DFT results

Task: estimate the r2SCAN ΔSCF result for a Hf atom (bonded to 4 O at 1.91 to 2.59 Å and 1 N at 2.03 Å; 1.9 Å from the defect's centre; 3.4 Å into the amorphous HfO2 from the electrode's outer plane) at an O vacancy (2.2 Å into the amorphous HfO2 from the electrode's outer plane) in a stack of amorphous HfO2 between TiN(001) electrodes (remark: atoms' shifts narrowly missed their lab check; one small model of the interface; the stack has a lower, rebuilt form; includes a wider rearrangement of the stack; atoms move off their sites; a final state screened by an electron from the metal, up to 1 eV under the poorly screened one; the oxide's binding energies are probably too high).
Answer: Hf 4f binding energy relative to gas-phase HfF4 (solid referenced to the Fermi level, gas to the vacuum level) -8.53 eV